Computed values

Within PBE, BaBiK (space group F4̄3m, no. 216) is found to have a net magnetic moment μ of 0.00 μB/atom.